Calculated properties

r²SCAN molecular dynamics run on rearranged form of amorphous Si3N4 with F and NH, one impact of a neutral 15 eV Ar atom, incident along the normal, on a line that passes 1.77 Å from H 0.7 Å above the top and 1.30 Å from N at the top, slab at 0 K (remark: not checked against measurements; one trajectory, not a mean; a learned potential made the glass) finished: kinetic energy of the scattered Ar = 2.27 eV, reflected Ar energy as a percentage of its incident energy = 15.1 %, angle between the outgoing direction of the reflected Ar and the surface normal = 36 degrees, scattering angle of reflected Ar relative to the incident direction = 144 degrees
harmonic transition-state theory on RPBE//rev-vdW-DF2 run on the reaction Mo(C6H6)2* → Mo(C6H6)* + C6H6* on Mo(321) precovered with 6.6 CO per nm², 1.67 nm² cell (remark: the saddle has no imaginary mode on a rigid slab; a lower path may have been missed; may be too fast, as any rise to the separated fragments isn't counted) finished: base-10 logarithm of the reaction probability per incident gas molecule at 300 °C, if not blocked by the layer = -14.0
HSE06//r²SCAN+rVV10 run on fluorinated monoclinic HfO₂(001) surface bearing 7.6 bridging F/nm², after 1.9 O/nm² were each substituted by 2 F, in-plane supercell area: 1.05 nm2 (remark: a rebuilt layer, which a real surface needn't reach; the starting surface has a lower form) finished: HOMO level of the slab's upper half relative to vacuum = -9.61 eV, E_CBM − E_vac for the slab's top half = -3.55 eV
r²SCAN+rVV10 run on free-standing (101) slab of tetragonal (P42/nmc) ZrO₂ with 6 cation layers, indexed on a 3.6 × 3.6 × 5.2 Å cell, clean, co-doped with 1 Al for Zr and 1 F for O per 45 Å² cell in the second cation layer (remark: not checked against measurements) finished: solution energy per aluminium atom from corundum and HF, releasing monoclinic ZrO₂ and H₂O = -0.048 eV per Al, vacuum-level step change ΔΔE_vac (doped minus undoped, dopant side minus opposite side) = -0.04 eV
r²SCAN+rVV10//rev-vdW-DF2 run on the reaction CH3OH* → CH3* + OH* on Al-terminated D023-ZrAl3(110) (remark: the same calculation in rev-vdW-DF2 missed its lab check; a lower path, on which other bonds change too, may exist) finished: transition-state energy relative to the adsorbed reactant = 1.36 eV, E_TS relative to the gas-phase reactant = 0.49 eV
ωB97M-V/SMD//B3LYP-D4 run on oxidative attack of peracetic acid on the Si–Ge bond of Si(OH)₃–Ge(GeH₃)₃ (a cluster mimicking SiGe) in aqueous medium, 3 extra explicit H2O, [etchant] = 1 M, multistep oxidation pathway (remark: this method missed its lab check; in ωB97M-V/SMD it lies below a neighboring minimum, so is no barrier from that side) finished: relative free energy of the second transition structure (H transfer) at 25 °C, with the sum of the isolated reactants set to zero = 55.4 kJ/mol
r²SCAN ΔSCF on r²SCAN+rVV10 geometries run on hydroxylated anatase TiO₂(001) slab with 4.7 terminally bound OH per nm² of surface, Cl atom (bonded to Mo, and to Ti of the surface) of intact adsorbed MoO2Cl2, 0.78 nm⁻² coverage (remark: its lab check passed, but had no case like this; the real surface's full reconstruction is left out) finished: Cl 2p3/2 binding energy (referenced to the vacuum level of the adsorbate-free surface, calibrated to one measured line) = 204.65 eV
r²SCAN run on InAl3As4 (P-43m), Cu on In's site, an ordered alloy finished: copper Bader net charge at a total defect charge of -2 = 0.21 e
rev-vdW-DF2 on r²SCAN+rVV10 geometries run on amorphous Al3O3N, reaction Al-N + H2 → Al-H + H-N of one molecule with one Al-N bond, at one 2.04 Å bond picked for a low transition state, with the attacked Al bonded to 1 O and 3 N, and the leaving N to 4 Al at angles of 107°, 110° and 112° to the bond (remark: barely checked against measurements; a learned potential made the glass; other bonds change too; probably about 0.2 eV too low, to judge by coupled cluster on molecules; the search is unsure in glasses with a metal) finished: transition-state energy relative to the gas-phase molecule and pristine glass = 1.31 eV, barrier height from the molecule's lowest-energy configuration adjacent to the bond = 0.58 eV
HSE run on Ga_i near the a-Al₂O₃/a-InGaZn₄O₇ interface, depth 0.2 Å in amorphous Al₂O₃ measured from interface 1, bonds to 4 O in the +3 charge state and to 3 O and 2 Zn in the +1 state (remark: one site in one model; one charge is only metastable; includes a wider rearrangement of the stack; the defect moves or rebonds away from this site; not converged with the cell's size; its depth differs with its charge; this method missed its lab check) finished: ε(+3/+1) − E_VBM, a-Al₂O₃ = 2.35 eV, (+3/+1) charge transition level below the CBM of amorphous Al₂O₃ = 3.08 eV
rev-vdW-DF2 run on α-cristobalite SiO₂(101) surface with 4.9 single silanol groups per nm², band of the C-H stretch of CH3 bonded to N (the higher in wavenumber of 2 such; one mode per cell) at the reacting site after the step Zr-O-H* + Hf(NMe2)4 → Zr-O-Hf(NMe2)3* + HNMe2 (earlier: ZrCl4 binds at O-H and loses Cl as HCl, then H2O replaces the grafted group's Cl with OH, releasing HCl (three times)), slab model with a cell area of 1.6 nm² (remark: the product may have lower forms) finished: average bond length for the stretching mode = 1.106 angstrom
rev-vdW-DF2//r²SCAN+rVV10 run on Ge(001) 2×1 surface without co-adsorbates, reaction F* + H* → HF(g) (recombinative desorption) at the two atoms of one dimer (Ge-F and Ge-H), 2.56 nm² simulation cell (remark: not checked against measurements) finished: ΔE to the non-interacting products (reaction energy) = 1.24 eV, reaction energy to the adsorbed products, before desorption = 1.05 eV, ΔE_des of the gaseous product = 0.19 eV
harmonic transition-state theory on optB88-vdW//rev-vdW-DF2 run on reaction Ti(CH3CH(CH3)O)* → TiO* + CH3CHCH3* on N/Ti-terminated TiN(100) (remark: the same calculation in rev-vdW-DF2 missed its lab check on barriers) finished: decadic logarithm of the forward rate coefficient in s⁻¹ at 200 °C = 5.8, decadic logarithm of the forward rate coefficient in s⁻¹ at 300 °C = 7.2, decadic logarithm of the forward rate coefficient in s⁻¹ at 400 °C = 8.2, log10 of the reverse reaction rate per site in s⁻¹ at unit coverages and 300 °C = 0.4
HSE run on monoclinic zirconia (P2₁/c, monoclinic), carbon atom occupying an oxygen lattice site adjacent to a scandium atom occupying a zirconium lattice site, charge +1, spin 1, on the O site with 3 Zr at a mean 2.09 Å, about C1 symmetry, nucleus: O with 4 Zr at 2.12 to 2.33 Å, 2.59 Å from the atom with the most spin finished: integrated p spin density inside the atomic PAW sphere = 0.023 electrons
optB88-vdW//rev-vdW-DF2 run on elementary step AlH(CH₃)₂* → AlH(CH₃)* + CH₃* over the Al termination of RuAl(100) in the presence of preadsorbed fluorine (13.0 atoms/nm²), periodic surface cell of 1.07 square nanometres (remark: the same calculation in rev-vdW-DF2 missed its lab check on clean surfaces' barriers; the barrier may be too high, as the path starts above the reactants' lowest state; the saddle has no imaginary mode on a rigid slab; the surface itself rearranges; the layer rearranges into a higher form than its reference, and a lower one may exist; the saddle is mainly another motion than the bond's breaking; it binds differently on the clean surface) finished: change in apparent activation energy relative to the clean surface, both measured from the gas phase = 0.75 eV
HSE run on diamond cubic Si (Fd-3m), Sb on Si's site next to Te on Si's site, charge 0, spin 1/2, about C3v symmetry, nucleus: Si with 4 Si at 2.35 to 2.36 Å, 3.87 Å from the atom with the most spin, mean of 3 alike (remark: the cell is far too small for this state) finished: Voronoi atomic spin population ρ = 0.011 electrons, net s-electron spin within the atom's projector augmented-wave sphere = 0.001 electrons, integrated p spin density inside the atomic PAW sphere = 0.001 electrons, d-orbital spin population in the atom's PAW sphere = 0.001 electrons
r²SCAN+rVV10 run on amorphous GeSe, reaction Ge-Se + NH3 → Ge-NH2 + H-Se of one molecule with one Ge-Se bond, at one 2.5 Å bond picked for a low transition state, with the attacked Ge bonded to 2 Se, and the leaving Se to 2 Ge at an angle of 93° to the bond, with the molecule beside it, before it reacts (remark: a learned potential made the glass) finished: distance between the attacked Ge and the leaving Se = 2.50 angstrom, distance from the molecule-derived N to the attacked Ge site = 2.05 angstrom, N(molecule)–H(transferred) distance = 1.03 angstrom, interatomic distance between the departing Se and the migrating H = 3.29 angstrom
LC-ωPBE-D3(BJ)/SMD//B3LYP-D4 with no outer waters run on aqueous conversion of [Ba(OH)(H2O)7]⁺ (dodecahedral, singlet) to [Ba(OH)(H2O)6]⁺ (pentagonal bipyramidal, singlet), H₂O(l) used to balance the equation (remark: not checked against measurements) finished: Gibbs energy change under standard-state conditions at 25 °C = 7.6 kJ/mol
r²SCAN+rVV10 on rescaled r²SCAN geometries run on Ru-Ti compound RuTi (Pm-3m, cubic), chlorine interstitial, at 1 bar Cl₂, assuming no compound formation (remark: not checked against measurements) finished: log₁₀ solubility of Cl (Cl/host atomic ratio) at 100 °C = -73.0, log₁₀ solubility of Cl (Cl/host atomic ratio) at 400 °C = -42.6, log₁₀ solubility of Cl (Cl/host atomic ratio) at 800 °C = -28.5
HSE run on InGaZnO4 (P2/m), Al on Ga's site next to interstitial F, with its cations ordered, net spin 1 μB at charge 0 and 0 μB at charge -1 (remark: such values missed their lab check) finished: reorganisation energy λ for q = 0, starting at the q = -1 equilibrium geometry = 0.94 eV, Huang–Rhys factor for lattice relaxation after the charge-state change -1 → 0, evaluated in charge state 0 = 36, effective phonon energy ħΩ in charge state 0, along the 0/-1 configuration coordinate = 21 meV, reorganisation energy λ for q = -1, starting at the q = 0 equilibrium geometry = 1.53 eV, Huang–Rhys factor for lattice relaxation after the charge-state change 0 → -1, evaluated in charge state -1 = 52, effective phonon energy ħΩ in charge state -1, along the 0/-1 configuration coordinate = 26 meV
HISS run on Ga on As's site near the interface of HfO2 on GaAs(110), 1.1 Å into the GaAs from interface 1, the upper (110) face of GaAs against HfO2, at a site bonded to 3 Ga + 1 Hf (remark: one site in one model; not converged with the cell's size; the same calculation in HSE06 missed its lab check) finished: effective correlation energy U for defect charge q = 0 = 1.30 eV, effective correlation energy U for defect charge q = -1 = 0.12 eV
r²SCAN on HSE06 geometries run on hafnium silicate (I4₁/amd, tetragonal), boron atom occupying a silicon lattice site adjacent to a silicon antisite on the hafnium site, charge -2, spin 1/2, about Cs symmetry, nucleus: Hf with 8 O at 2.10 to 2.32 Å, 3.34 Å from the atom with the most spin, mean of 2 alike finished: Voronoi atomic spin population ρ = 0.003 electrons
GGA-PBEsol run on pristine Rh(111), band of the rock of CH3 bonded to Al and Rh (the lower in wavenumber of 2 such; one mode per cell) at the reacting site before the step Cl* + AlMe2* → AlMe2Cl (earlier: AlMe2Cl monomer dissociates at its bond to Cl), slab model with a cell area of 1.0 nm² (remark: such values missed their lab check in r2SCAN+rVV10) finished: ν̃_harm = 570 cm^-1
RPBE//rev-vdW-DF2 run on splitting of surface-bound CH₃CH(CH₂)NCHCH into surface-bound CH₃CH(CH)NCHCH and one hydrogen adatom on the nickel/silicon-terminated (010) face of NiSi (b the shortest axis, c the longest) finished: transition-state energy relative to the adsorbed reactant = 1.37 eV